Computed values

With DFT (r2SCAN), we obtain for GdAuPb [F-43m] a real part of the dielectric function at 633 nm of 5.8 and an optical dielectric constant (imaginary part, 633 nm) of 27.
With DFT (r2SCAN), we obtain for Fe4Co2GeSi [P-4m2] a ΔH$_{f}$ of -0.20 eV/atom.
With r2SCAN+rVV10, we obtain for CuBaBr$_{4}$ [I-4m2] an effective mass of holes in the a–b plane of 1.5 m_e.
With r2SCAN+rVV10, we obtain for AlSbTe3 [P21/m] a NN Al–Te separation of 2.54 Å and a NN Sb–Te separation of 2.94 Å.